Calculated properties

monoclinic Zr2Mn2C3 (C2/m, no. 12) / DFT-r2SCAN / volume per atom 12 Å3/atom
monoclinic NaLaScNbO6 (C2/m, no. 12) / DFT-HSE06 / calculated direct band gap 4.72 eV / calculated Eg (with SOC) 4.67 eV